Within r2SCAN meta-GGA, Mg- and W-codoped o-Hf0.5Zr0.5O2 (Pca2₁), Mg at 3.12% and W at 3.12% of the cation sublattice (unstressed, disorder represented by a single Hf15Zr15MgWO64 quasirandom cell) (remark: not checked against measurements) is found to have a mean electronic dielectric constant of 4.90.
a 5-atom Ir cluster on bare β-Si3N4(0001) (lowest heaped or upright form) was studied in r2SCAN+rVV10 (remark: the surface is metastable, as it has a lower form), where its shortest intracluster Ir–Ir distance equals 2.32 Å, its minimum distance to surface N atoms equals 1.98 Å, its Σq_Bader over the cluster atoms equals -0.70 e, its Σm_Hirshfeld over the cluster atoms (spin only) equals 0.8 Bohr magnetons and its adhesion energy relative to the free cluster frozen in its supported geometry (positive = bound) equals 14.93 eV.
Within optB88-vdW//rev-vdW-DF2, the reaction CH3O* → HCHO* + H* on Si-terminated TaSi2(10-12) (remark: not checked against measurements; the surface itself rearranges) is found to have a reaction energy at infinite separation of the adsorbed species of 0.19 eV.
Within r2SCAN+rVV10, the etch step (*Si)(*SiH)2SiF + F2(g) → (*SiH)2SiF2 + *SiF (F2 breaking the Si-Si back bond) on Si(110), with one H on each top Si atom (1.25 nm² cell) (remark: its k-points omit Γ, so the gap may be too wide) is found to have a highest occupied level of the slab relative to the vacuum level before reaction of -5.45 eV, a slab conduction band minimum (CBM) including surface states, relative to vacuum, before reaction of -3.37 eV, an E_HOMO − E_vac of the slab (after the step, any gaseous product desorbed) of -5.76 eV and an E_LUMO − E_vac of the slab (after the step, any gaseous product desorbed) of -3.68 eV.
Within r2SCAN with HSE06 band edges, a substitutional Sb impurity at the Mg site in rutile MgF2 (#136) (optimal growth conditions for doping, Sb at 0 eV and Mg at -4.9 eV on a chemical-potential scale where the pure elements are 0) (remark: an unsure finite-size correction; not checked against measurements) is found to have a formation energy E_f of the defect with charge +3 for a Fermi level at the top of the valence band of -7.05 eV, a formation energy E_f of the defect with charge +2 for a Fermi level at the top of the valence band of -5.22 eV, a formation energy E_f of the defect with charge -3 for a Fermi level at the top of the valence band of 29.05 eV, a formation energy E_f of the defect with charge -4 for a Fermi level at the top of the valence band of 38.76 eV and a formation energy E_f of the defect with charge -5 for a Fermi level at the top of the valence band of 48.85 eV.
Within PBE0-D3(BJ)/SMD//B3LYP-D4, the aqueous cleavage of the Si-N bond of Si(OH)3-N(CH3)2 (a cluster model of SiCN) by OH⁻ (3 further explicit waters, etchant at 1 mol/L, an alternative to the lowest path found, direct path with no adduct) (remark: this method missed its lab check; ωB97M-V's Si-N barriers are far below those from measured etch rates) is found to have a ΔG‡ at 25 °C (maximum rise in G from the reactants or any prior minimum) of 64.5 kJ/mol.
The reaction Ru(tmm)(CO)3 → Ru(tmm)(CO)2* + CO (Ru(tmm)(CO)3 = tricarbonyl(trimethylenemethane)ruthenium) at a full inhibitor layer of (dimethylamino)trimethylsilane (bound by SiMe3(NMe2) + H* → SiC3H9* + C2H7N; 3.4 per nm²), less one molecule per cell, on OH-terminated amorphous InGaZnO4 (6.9 OH nm⁻²) (in-plane cell area 1.16 nm²) was studied in optB88-vdW//r2SCAN+rVV10 (remark: not checked against measurements; one patch of a glass that a learned potential made; the slab has a lower form), where its ΔE_r for forming the adsorbed products from the non-interacting reactants equals 1.44 eV and its E(separated products) − E(separated reactants) equals 1.40 eV.
Within r2SCAN meta-GGA, a Zn atom (bonded to 4 O; 3.21 Å from the defect) at interstitial H (charge -1; as H on metal; nearest metals In at 1.8 Å, In at 2.0 Å, In at 3.0 Å, Ga at 3.0 Å and Zn at 3.2 Å) in a-In–Ga–Zn–O with cation ratio In:Ga:Zn = 2:1:2 (remark: such values missed their lab check; a learned potential made the glass; usually not the lowest form at this charge) is found to have a nuclear quadrupole coupling constant C_Q of ⁶⁷Zn of -17.7 MHz and an asymmetry η_Q of the quadrupole coupling tensor of 0.62.
The reaction N-H* + AlMe2(OiPr) → N-AlMe(OiPr)* + CH4 (first ligand exchange) on α-cristobalite SiO2(101) with 4.9 NH2 per nm² (1.63 nm² cell) was studied in HSE06-D3(BJ)//r2SCAN+rVV10 (remark: r2SCAN+rVV10 missed its lab check on barriers; the surface is metastable, as it has a lower form), where its forward reaction barrier from the adsorbed state equals 1.37 eV, its ΔE‡ measured from the infinitely separated reactants equals -0.34 eV and its reverse reaction barrier relative to the adsorbed product state equals 2.11 eV.
Within PBEsol on r2SCAN geometries, Mg on Hf's site (3.2 Å into the monoclinic HfO2(010) from the electrode's outer plane; nearest its centre are Mg at 0.0 Å, O at 2.0 Å and O at 2.0 Å) in a stack of m-phase HfO2(010) film between TiN(001) contacts with 3.7 added oxygen atoms per square nanometer (remark: atoms' shifts narrowly missed their lab check; one small model of the interface) is found to have a defect-induced Hf 4f BE shift in the initial-state approximation (one atom, 3.2 Å from the defect center) of -0.08 eV, a defect-induced O 1s BE shift in the initial-state approximation (one atom, 3.3 Å from the defect center) of -0.08 eV, a defect-induced Ti 2p BE shift in the initial-state approximation (one atom, 3.3 Å from the defect center) of -0.47 eV, a change in Hf 4f binding energy on introducing the defect (initial-state model, single atom, lower in value of 2 kinds of site 3.4 Å from the defect centre) of -0.32 eV, an initial-state Hf 4f core-electron binding energy shift (ΔCEBE) induced by the defect on one atom lying 3.4 Å from its centre, the higher in value of 2 classes at that radius of 0.01 eV and a defect-induced N 1s BE shift in the initial-state approximation (one atom, 3.5 Å from the defect center) of -0.15 eV.
The reaction Hf(NMe2)4 → C8H23HfN4* + H* (by C-H scission; Hf(NMe2)4 = tetrakis(dimethylamido)hafnium) at a full inhibitor layer of pivalic acid (bound by tBuCOOH → C5H9O2* + ½ H2; 3.4 per nm²) on bare Cu(111) (1.48 nm² cell, gas at 10 Pa) was studied in transition-state theory on rev-vdW-DF2//r2SCAN+rVV10 (remark: not checked against measurements; a product has no bond to the surface, and might desorb; assumes that the H is carried off; the inhibitors move aside, over an unknown barrier; with estimated vibrations), where its log10 of the site-normalised net rate (s⁻¹) at 150 °C, parallel reactions not considered equals -22.0, its log10 of the site-normalised net rate (s⁻¹) at 250 °C, parallel reactions not considered equals -18.9 and its log10 of the site-normalised net rate (s⁻¹) at 350 °C, parallel reactions not considered equals -16.7.
A C atom (bonded to H and 2 C; one of 3 alike) of intact adsorbed pyridine on clean α-Al2O3(0001) slab (coverage 0.73 × 10¹⁴ cm⁻²) was studied in PBEsol ΔSCF on r2SCAN+rVV10 geometries (remark: not checked against measurements; less sure, as electrons probably drifted into a level that the hole pulls down), where its core-level C 1s binding-energy shift (relative to C bonded to H and 2 C in gaseous pyridine, 1.39 and 1.39 Å from its heavy neighbours) equals 0.55 eV.